{"formula": "initially bare amorphous HfO₂, with O replaced by 2 Br at 0.8 per nm²", "case": "recoil ejection of Br from the surface, T = 0 K, cell area A = 1.19 nm², E_recoil = 6.696 eV, outward and ⊥ surface, Br bound to 2 substrate Hf atoms, height −0.40 Å relative to the topmost atom, single trajectory", "xc": "r2SCAN molecular dynamics", "remark": "the fragment may still share charge with the slab where its flight was stopped; a learned potential made the glass", "maximum restoring force on the Br atom [eV/Å]": 1.93, "displacement of Br along the outward surface normal at the maximum restoring force [Å]": 0.83, "ejection angle from the surface normal as the Br clears the surface [degrees]": 20, "in-plane Ek of the Br recoil as it escapes the surface [eV]": 0.23, "slab kinetic energy as the Br atom clears the surface [eV]": 0.14, "maximum slab-atom displacement d_max as the Br clears the surface [Å]": 0.33}